Simulation summary

We ran HSE06 hybrid DFT on magnesium scandium oxide (MgSc$_2$O$_4$) (Fd$\bar{3}$m) and found that its ε$_{inf}$ is 3.46, its refractive index is 1.86, its optical birefringence is 0.000, its sub-gap reflectivity R is 0.091 and its electronic polarizability volume is 9.00 Å³ per formula unit.
We ran HSE06 hybrid DFT on manganese scandium tin oxide (MnSc$_2$SnO$_6$) (R3) and found that its ε$_{inf}$ is 4.02, its refractive index is 2.01, its optical birefringence is 0.049, its sub-gap reflectivity R is 0.112 and its electronic polarizability volume is 14.2 Å³ per formula unit.
We ran r²SCAN with spin–orbit coupling on the Ba-Pb compound BaPb (Cmcm) (remark: The undoped crystal's own electrons and holes change the coefficient by 10 μV/K or more up to 10²¹ per cm³ at 300 K, up to 10²¹ at 600 K and up to 10²¹ at 900 K, and the second set's often at heavier doping and lower temperature too. Those values, of which some even have their sign reversed, hang on the overlap, and on giving electrons and holes the same relaxation time. r2SCAN can close a real gap. HSE06 gives these bands no gap) and found that its intrinsic Seebeck coefficient at room temperature is -8 uV/K, its intrinsic Seebeck coefficient at 600 K is -15 uV/K and its intrinsic Seebeck coefficient at 900 K is -23 uV/K.
When Ba7In2Se6F8 (C2/m) is calculated with HSE06 hybrid DFT, the ε$_{inf}$ is 4.25, the refractive index is 2.06, the optical birefringence is 0.126, the sub-gap reflectivity R is 0.120 and the electronic polarizability volume is 69.3 Å³ per formula unit.